Computed values

1. tetragonal YPd$_2$GeSi (103) in I4mm, top layer Pd, then Si: r²SCAN WF 4.16 eV
2. ScFe4Si2 in Pnnm, (010) surface, ending in half a plane of Sc over Fe: r²SCAN WF 3.76 eV
3. Nb3Cr3C in Fd-3m, (100) surface, ending in 2 Cr over Nb: r²SCAN WF 4.18 eV
4. tetragonal magnesium molybdenum silicide (MgMo$_2$Si$_2$) in P4/mbm, (001)-oriented surface, top layer 2 Mo, then MgSi$_2$: r²SCAN WF 3.78 eV
5. orthorhombic intermetallic TiNi$_2$Cu (100) in Pmmn, top layer TiNi$_2$Cu, then TiNi$_2$Cu: r²SCAN WF 4.65 eV
6. orthorhombic calcium iridate (001) in Pnma, top layer 2 O, then O: r²SCAN WF 4.53 eV
7. ω-hafnium (10$\bar{1}$1), top layer Hf, then Hf and Hf: r²SCAN WF 3.95 eV [experiment: Hf (hcp, P63/mmc): work function = 3.6 eV (polycrystal)]
8. cubic Laves phase GdFe$_2$ (111), top layer Fe, then Gd: r²SCAN WF 3.22 eV
9. trigonal intermetallic SrMgAu$_2$Ga$_2$ (10$\bar{1}$1) in P$\bar{3}$m1, top layer Au, then Ga: r²SCAN WF 3.89 eV
10. orthorhombic intermetallic SrCa$_2$Ag (001) in Cmcm, top layer Ca, then SrAg: r²SCAN WF 2.69 eV
11. thiospinel CuTi2S4 in Fd-3m, (100) surface, ending in Cu over Ti2S4: r²SCAN WF 4.94 eV
12. rhombohedral intermetallic Rh$_3$PdIn$_4$ (0001) in R$\bar{3}$m, top layer half a plane of Pd, then In: r²SCAN WF 4.53 eV
13. Zn4P6N12Se in I-43m, (100) surface, ending in 2 N over P4Se: r²SCAN WF 6.51 eV
14. CaPtSb in Pnma, (001) surface, ending in PtSb over Ca: r²SCAN WF 4.40 eV
15. orthorhombic intermetallic FeIr$_2$ (001) in Cmcm, top layer FeIr$_2$, then FeIr$_2$: r²SCAN WF 5.27 eV
16. Pr3Tl5 in Cmcm, (001) surface, ending in PrTl3 over Tl: r²SCAN WF 3.61 eV
17. Ti5Si3 in I4/mcm, (110) surface, ending in half a plane of Si over Ti4Si2: r²SCAN WF 4.34 eV [experiment: Ti5Si3 (P63/mcm): work function = 3.71 eV]
18. half-Heusler yttrium palladium bismuthide (100), top layer Pd, then YBi: r²SCAN WF 3.40 eV
19. cubic Laves phase ScNi$_2$ (111), top layer 3 Ni, then Sc: r²SCAN WF 4.71 eV
20. BaLaZn2Ge2 in P-3m1, (0001) surface, ending in Ba over ZnGe: r²SCAN WF 2.93 eV
21. LaTiGe3 in P63/mmc, (10-11) surface, ending in Ge over La: r²SCAN WF 3.51 eV
22. triclinic ordered Mn$_2$Ga$_{0.5}$Al$_{0.5}$ (010) in P$\bar{1}$, top layer half a plane of Al, then Mn: r²SCAN WF 4.17 eV
23. Pd5ZnP in P4/mmm, (100) surface, ending in Pd3P over Pd2Zn: r²SCAN WF 4.93 eV
24. trigonal mercury tin selenide (HgSnSe) in P3m1, (01$\bar{1}$2)-oriented surface, top layer Hg, then Se: r2SCAN+rVV10 WF 4.42 eV